DFT results

We ran r2SCAN+rVV10 on LiCaSiPN4 (I-4) and found that its highest ¹⁴N NQR frequency is 1.693 MHz.